Calculated properties

formula, space group, functional, electron-phonon coupling strength
Li2AgSn, F-43m, linear response in PBEsol, 0.34